We ran MS-PBEl on Si6SnC2Ge3 in Fmm2 and found that its hole effective mass mh* harmonically averaged over directions is 0.379 m0.